1. amorphous InGaZnO4, In atom (bonded to 5 O; 3.97 Å from the defect) at an O vacancy holding one H (charge +1; as H on metal; the missing O was bonded to 1 In, 1 Ga and 2 Zn; nearest metals Ga at 1.9 Å, In at 2.3 Å, Zn at 2.6 Å, Zn at 3.1 Å and In at 3.6 Å): HSE06 on r2SCAN geometries (remark: such values missed their lab check, which had only other elements; a learned potential made the glass; includes a lasting rearrangement of the glass) ¹¹⁵In C_Q -162 MHz